Computed values

Crystal	Symmetry	System	Method	Result
Mg₂Zn₄Se₅Te	No. 8	+2% biaxial strain in (100), no Poisson relaxation	HSE06	mean distance to the nearest neighbour 2.536 Å; shortest distance from Mg to its first shell of neighbours 2.573 Å; longest distance from Mg to its first shell of neighbours 2.765 Å
La₃Pt₃Bi₄	No. 220	+2% biaxial strain in (001), no Poisson relaxation	r2SCAN	mean distance to the nearest neighbour 2.965 Å; shortest distance from Bi to its first shell of neighbours 2.879 Å; longest distance from Bi to its first shell of neighbours 2.904 Å
AuGaSeTe	No. 187	at the lattice parameters of InGaSeTe	r2SCAN+D3(BJ)	mean distance to the nearest neighbour 2.549 Å; mean distance from the Au site to its 4 nearest neighbours 2.645 Å
double perovskite Ba₂YSbO₆	-	sheared by +2.25% between the [110] and [001] axes	HSE06	mean distance to the nearest neighbour 2.201 Å; shortest distance from Y to its first shell of neighbours 2.219 Å; longest distance from Y to its first shell of neighbours 2.220 Å
MnFeZrGe₂	No. 119	+3% biaxial strain in (110), no Poisson relaxation	PBEsol	mean distance to the nearest neighbour 2.507 Å; shortest distance from Fe to its first shell of neighbours 2.402 Å; longest distance from Fe to its first shell of neighbours 2.727 Å
Ru₄CoAu₄	No. 139	-3.6% biaxial strain in (100), no Poisson relaxation	PBEsol	mean distance to the nearest neighbour 2.587 Å; shortest distance from Co to its first shell of neighbours 2.644 Å; longest distance from Co to its first shell of neighbours 2.914 Å
CoO	No. 216	noncollinear tetrahedral spin configuration	PBEsol	mean distance to the nearest neighbour 1.884 Å
MnFe5Al6	P4/mmm	+2.25% shear strain between [110] and [001]	PBEsol	mean distance to the nearest neighbour 2.447 Å; shortest distance from Al to its first shell of neighbours 2.424 Å; longest distance from Al to its first shell of neighbours 2.856 Å
Rb₂AgBiF₆	No. 225	at the lattice parameters of Rb₂AgYF₆	HSE06	mean distance to the nearest neighbour 2.445 Å; mean distance from the Bi site to its 6 nearest neighbours 2.226 Å
Mn₃S₂Te	No. 186	at the lattice parameters of Mg₃S₂Te	HSE06	mean distance to the nearest neighbour 2.503 Å; mean distance from the Mn site to its 4 nearest neighbours 2.571 Å
Fe₆SiC₂F₆	No. 162	at the lattice parameters of Ti₆SiC₂F₆	r2SCAN+rVV10	mean distance to the nearest neighbour 2.062 Å; mean distance from the Fe site to its 6 nearest neighbours 2.179 Å
Sn₄SSe₂Te	No. 123	at the lattice parameters of Ge₄SSe₂Te	r2SCAN	mean distance to the nearest neighbour 2.776 Å; mean distance from the Sn site to its 6 nearest neighbours 2.836 Å
BeCd₃Te₄	No. 121	sheared by +2.25% between the [100] and [001] axes	HSE06	mean distance to the nearest neighbour 2.601 Å; shortest distance from Cd to its first shell of neighbours 2.820 Å; longest distance from Cd to its first shell of neighbours 2.862 Å
MgTaCu₄	No. 216	+1.5% biaxial strain in (001), no Poisson relaxation	r2SCAN	mean distance to the nearest neighbour 2.585 Å; shortest distance from Ta to its first shell of neighbours 2.861 Å; longest distance from Ta to its first shell of neighbours 3.009 Å
Sr₂CdH₆	No. 139	at the lattice parameters of Ba₂CdH₆	r2SCAN	mean distance to the nearest neighbour 2.231 Å; mean distance from the Sr site to its 4 nearest neighbours 2.535 Å
V2WO8	Cmm2	+1% biaxial strain in the (001) plane, other dimensions held	r2SCAN	mean distance to the nearest neighbour 1.751 Å; shortest distance from V to its first shell of neighbours 1.603 Å; longest distance from V to its first shell of neighbours 2.008 Å
CoTeCl	P-1	on the lattice of CoSeCl	r2SCAN+rVV10	mean distance to the nearest neighbour 2.342 Å; mean distance from the Te site to its 3 nearest neighbours 2.449 Å
MgCl₂	-	sheet, isotropic in-plane strain of +0.5%	HSE06	mean distance to the nearest neighbour 2.508 Å; height between the outermost atoms 2.706 Å; shortest distance from Cl to its first shell of neighbours 2.508 Å; longest distance from Cl to its first shell of neighbours 2.508 Å
Cd₂SiTe₄	No. 121	at the lattice parameters of Hg₂SiTe₄	PBEsol	mean distance to the nearest neighbour 2.608 Å; mean distance from the Cd site to its 4 nearest neighbours 2.812 Å
Nb₄P₅	No. 87	+1% biaxial strain in (001), no Poisson relaxation	r2SCAN	mean distance to the nearest neighbour 2.501 Å; shortest distance from Nb to its first shell of neighbours 2.499 Å; longest distance from Nb to its first shell of neighbours 2.650 Å
Sr3Ni	P6322	on the lattice of Sr3Pt	r2SCAN	mean distance to the nearest neighbour 3.007 Å; mean distance from the Ni site to its 6 nearest neighbours 3.007 Å
B11 TiAg	P4/nmm	+1.6% uniaxial strain along [110], other dimensions held	r2SCAN	mean distance to the nearest neighbour 2.853 Å; shortest distance from Ti to its first shell of neighbours 2.787 Å; longest distance from Ti to its first shell of neighbours 2.954 Å
Cu₄NiSn	No. 5	at the lattice parameters of Cu₄AuSn	r2SCAN	mean distance to the nearest neighbour 2.643 Å; mean distance from the Ni site to its 12 nearest neighbours 2.718 Å
MgPb2ZnS4	I-4	-	PBEsol	mean distance to the nearest neighbour 2.474 Å; shortest distance from Pb to its first shell of neighbours 2.830 Å; longest distance from Pb to its first shell of neighbours 2.848 Å